## Cu$_2$O(100) surface bearing 5.6 bridging OH groups per nm², representing the native oxide of copper, reaction C2H5O* + H2O → EtOH + OH* at a full inhibitor layer of ethanol (bound by EtOH + OH* → C2H5O* + H2O; 5.6 per nm²), 1.43 nm² periodic slab model
HSE06-D3(BJ)//r2SCAN+rVV10 results
remark: r2SCAN+rVV10 missed its lab check on layers' densities and losses
E$_a$ from the adsorbed state: 0.81 eV
E$_{TS}$ relative to the separated reactants: 0.70 eV
ΔE, separated reactants → separated products: 0.18 eV

## bare TiN(100) surface, (dimethylamino)dimethyl(octyl)silane adsorbed, 1.78 nm² periodic slab model
r2SCAN+rVV10 results
remark: crowded by its periodic images
nearest-neighbor distance from the molecule's N to surface Ti: 2.55 Å
adsorption-induced elongation of the molecule's longest-stretched Si-N bond: 4 %
net molecular charge in the adsorbed state (Bader partitioning): -0.13 e

## amorphous Al$_2$O$_3$ (7.2 OH/nm²) after O-H* + RuCp2 → O-Ru(C$_5$H$_5$)* + CpH, reaction Ru(C5H5)* + H2 → RuH(C5H5)* + H* (with that H on an atom that held the fragment), 1.11 nm² periodic slab model
r2SCAN+rVV10 results
remark: one patch of a glass that a learned potential made; the slab has a lower form
Bader partial charge on the reacting O atom in the transition-state structure: -1.51 e
Bader partial charge on the reacting Ru atom in the transition-state structure: 0.69 e

## bare NiAl(110), reaction MoF6 → MoF5* + F*, 0.92 nm² cell, gas at 10 Pa
transition-state theory on optB88-vdW//r2SCAN+rVV10 results
remark: r2SCAN+rVV10 missed its lab check on sticking probabilities; a higher saddle may lie on the way; a lower path may exist; other bonds change too; the adsorbed molecule has a nearly broken bond
E$_a$(from adsorbed state, 250 °C) in the Arrhenius rate law: 0.03 eV
base-10 logarithm of the unimolecular rate constant from the adsorbed state in s⁻¹ at 250 °C: 12.7